amorphous InGaZnO4 of low density (5.24 g/cm³), O atom (bonded to 1 Ga and 2 Zn; 3.24 Å from the defect) at an O vacancy holding one H (charge -1; as H on metal; the missing O was bonded to 1 In, 2 Ga and 1 Zn; nearest metals Zn at 1.6 Å, In at 2.0 Å, Ga at 2.3 Å, In at 3.2 Å and Ga at 3.4 Å) by LAK on r2SCAN geometries (remark: such values missed their lab check; a learned potential made the glass; it may ionize in a larger cell; metals trap two of the electrons, and in HSE06 such forms are almost never as stable as charge +1) => quadrupole coupling C_Q of ¹⁷O 3.63 MHz